[DFT-PBEsol] AlPt4Ti in Cmmm, No. 65, +3% (001) biaxial strain: D(E) averaged from about 0.2 eV below to about 0.2 eV above E_F = 0.426 states/eV per atom, elastic strain energy = 14.43 meV atom⁻¹, mean biaxial stress (tension positive) = 4.965 GPa
[GW (G₀W₀@r2SCAN)] Zn2CaPBr3 in Pm, No. 6: calculated direct band gap = 3.381 eV
[B3LYP] CsLa2NaTe4 in P2/m, No. 10, at the lattice parameters of NaLa2TlTe4 (remark: without LO-TO splitting): top zone-centre optical mode = 152 cm⁻¹
[PET-OMat-S (machine-learned potential)] PtMo in P4/mmm, No. 123: average volume per atom = 15 A^3/atom
[DFT-r2SCAN] PtScLiSi in F-43m, No. 216: calculated direct band gap = 1.759 eV
[PBEsol+D3(BJ)] Ga3InAs4 in Pmm2, No. 25 (remark: doubtful: the gap is so narrow that the bands may be crossed or inverted): calculated E_g = 0.1 eV; vs experiment: In0.25Ga0.75As (alloy, F-43m): band gap 1.18 eV (film, strained on GaAs, optical measurement)
[DFT-HSE06] actinium oxide in P-3m1, No. 164: calculated E_g = 5.0 eV
[rMS-RPBEl] Nb2WAl in P4/mmm: average volume per atom = 17 A^3/atom
[DFT-PBEsol] MgZrIrCo in F-43m, +1.5% biaxial strain in the (110) plane: D(E) averaged from about 0.2 eV below to about 0.2 eV above E_F = 0.356 states/eV per atom, average Fermi velocity = 3.296 10⁵ m/s, elastic strain energy = 6.067 meV atom⁻¹, mean biaxial stress (tension positive) = 4.080 GPa
[DFT-PBEsol] zinc telluride in R3m, No. 160 (remark: doubtful): static dielectric constant κ = 11; vs experiment: ZnTe (F-43m): static permittivity 10.1 (300 K)
[DFT (LDA)] Mg2SeTe in R-3m, No. 166, 1 GPa: average volume per atom = 22 A^3/atom
[DFT-HSE06] L12 CrPd3 in Pm-3m (remark: not the ground state): D(E) averaged from about 0.2 eV below to about 0.2 eV above E_F = 1.003 states/eV per atom, degree of spin polarisation around E_F = 72.35 %, largest atomic spin magnetic moment = 3.824 μ_B
[WC] MoP in P-6m2: D(E) averaged from about 0.4 eV below to about 0.4 eV above E_F = 0.414 states/eV per atom
[DFT-PBEsol] Ba4PC in P2/m, No. 10: Debye temperature Θ_D from the average sound velocity = 104.3 K
[PET-MAD-S 1.6 (machine-learned potential)] Ti6SiSn2 in P-62m, No. 189 (remark: without LO-TO splitting): top zone-centre optical mode = 452 cm⁻¹
[DFT-PBEsol] Na2TeBr3Cl3 in Cm, No. 8: conduction-band effective mass = 1.19 m_0
[PET-MAD-S 1.6+D3(BJ) (machine-learned potential)] NaAg2TiF7 in Cm: max. Γ phonon freq. (computed cell) = 548.6 cm⁻¹
[HSE06+D3(BJ)] AuAsCO in P2_1/m, No. 11, at the lattice parameters of AgAsCO: lowest zone-centre optic mode frequency (negative when imaginary) = 36.95 cm⁻¹
[MACE-MPA-0 (machine-learned potential)] SrMg2S3 in P-3m1, No. 164: G_VRH = 38.66 GPa, E_Hill = 96.35 GPa, elastic tensor component C11 = 109.9 GPa, elastic tensor component C12 = 41.81 GPa, elastic tensor component C13 = 36.07 GPa, elastic tensor component C33 = 121.9 GPa
[DFT-r2SCAN] FeMn3Hf2 in R-3m, No. 166, +1% axial strain in the [0001] direction: calculated E_g = 0.0 eV
[PET-OMat-S (machine-learned potential)] SnInAu6 in Fm-3m, No. 225: heat of formation = -0.1 eV atom⁻¹
[DFT-PBEsol] BiIn2Au2Sb in R3m, No. 160: lowest zone-centre optic mode frequency (negative when imaginary) = 32.07 cm⁻¹
[DFT-PBEsol] Zn2Au2MgSr in P-3m1, No. 164: lowest zone-centre optic mode frequency (negative when imaginary) = 53.75 cm⁻¹
[r2SCAN+D4] BeRb2Cs2P2 in R-3m, No. 166: conduction-band effective mass = 0.33 m_0